Sr2HfO4 [I4/mmm], on the lattice of Sr2TiO4 / SevenNet-0 (machine-learned potential) / wavenumber of the lowest-lying optical phonon at the Brillouin zone centre (negative if imaginary) 100.9 cm-1
TiNbCN [P4/mmm, No. 123] / MACE-MPA-0 (machine-learned potential) / wavenumber of the lowest-lying optical phonon at the Brillouin zone centre (negative if imaginary) 177.1 cm-1